{"formula": "Au12 In1 Si1", "sg": "R-3, #148", "xc": "LDA", "remark": "doubtful: it includes the strain energy of another functional's geometry", "formation energy referenced to the R-3 phases of Au6Si and Au6In [meV per atom]": -17.80}